Task: estimate the DFT-PBEsol result for As1 Ga7 N2 P4 (R3m, no. 160).
Answer: bulk modulus K 93 GPa

Q: What does DFT-PBEsol give for LiScPd2 (P4/mmm)?
A: The bulk modulus K is 109 GPa.

Q: What does DFT-PBEsol give for LaLu4AgS8 (R3m)?
A: The bulk modulus K is 66 GPa.

Q: What does hybrid DFT (HSE06) give for Ni2 Pt1 Ru1 Si2 (P4mm, no. 99)?
A: The bulk modulus K is 246 GPa.